{"formula": "BaTe2Tl2", "sg": "R-3m", "xc": "DD-r²SCANH with spin-orbit coupling", "computed band gap Eg [eV]": 1.80}
{"formula": "MgCd2Te3", "sg": "Cc", "xc": "r2SCAN meta-GGA", "net magnetization [μ_B/atom]": 0.00}
{"formula": "Cd5S4Te", "sg": "I-4", "xc": "HSE06 hybrid DFT", "computed minimum vertical gap between the valence and conduction bands [eV]": 1.91, "computed fundamental gap including spin–orbit effects [eV]": 1.79, "experiment": "CdS0.8Te0.2 (alloy, wurtzite, P63mc): optical gap 2.0 eV (film, direct allowed transition, optical transmission)"}
{"formula": "SbSe2", "sg": "C2/m", "xc": "a photovoltaic cell's simulation (drift-diffusion, with HSE06's gap and AMSET on r²SCAN's bands)", "η_cell under solar irradiation [%]": 11.5, "FF under sunlight [%]": 70, "Jsc/Pin under sunlight [mA/W]": 335, "Voc (solar illumination) [V]": 0.49}
{"formula": "Rb2LiScF6", "sg": "Fm-3m", "xc": "r2SCAN meta-GGA", "G [GPa]": 22, "Young's modulus E [GPa]": 58}
{"formula": "OsSbTe", "sg": "P2_1/c", "xc": "an optimally tuned hybrid (PBE-based)", "tuned short-range Hartree–Fock exchange fraction [%]": 4.6, "Wannier spread Ω of the orbital used for tuning [Å²]": 2.69}
{"formula": "Cl5K(001) slab", "sg": "P-1", "xc": "r²SCAN+rVV10", "surface formation energy [J/m2]": 0.20}
{"formula": "Au (gold)", "xc": "revTPSS", "ΔEf [eV per atom]": 0.00}
{"formula": "Hg2SiSe2S2", "sg": "C2", "xc": "r²SCAN+rVV10", "G [GPa]": 19, "Young's modulus E [GPa]": 50}
{"formula": "BiGa2Sb", "sg": "I-42d", "xc": "HSE06 with spin-orbit coupling", "HSE06 band gap reduction due to spin-orbit coupling [eV]": 0.00, "HSE06 band gap without SOC [eV]": 0.00}
{"formula": "SnV2O6", "sg": "C2/m", "xc": "spin-polarised G0W0 from HSE06", "HSE06+G0W0 offset of the lowest empty d level above the conduction band minimum [eV]": 0.00}
{"formula": "Ag2ZnSiO4", "sg": "Pc", "xc": "r²SCAN+rVV10", "compression modulus [GPa]": 115}
{"formula": "BaS4Sn3(111) slab", "sg": "Pm", "xc": "r²SCAN+rVV10", "surface formation energy [J/m2]": 0.46}
{"formula": "Fe4KO12Si3", "sg": "P1", "xc": "r²SCAN+U", "volume per atom [Å³ per atom]": 12.5}
{"formula": "P2S6Th", "sg": "P4_2/m", "xc": "HSE06 hybrid DFT", "ΔEf [eV per atom]": -0.97}
{"formula": "Al3Fe2Si", "sg": "Fd-3m", "xc": "BEEF-vdW", "ρ [g/cc]": 4.72, "E_compound − E_competing phases [meV/atom]": 7, "DOS at EF [per eV per atom]": 0.62}